With DFT-r2SCAN, we obtain for Se-substituted GaN (P63mc, N-site dopant fraction 2.08%, dopant density 9.2×10²⁰ cm⁻³) (periodic array of neutral dopants, at the undoped r2SCAN lattice, site symmetry 3m) (remark: not checked against measurements) a mean NN distance d_NN of Se of 2.322 angstrom, a smallest interatomic separation between Se and its nearest neighbors (NN) of 2.318 angstrom, a longest bond distance from Se to its first coordination shell of 2.335 angstrom, a Se off-center displacement of 0.03 angstrom and a ⟨d_NN⟩ of the replaced atom in the pure host of 1.948 angstrom.